DFT results

crystal & space group & functional & θD from elastic constants [K] \\
\hline
Co2FeSi & Fm-3m & LDA & 370.3 \\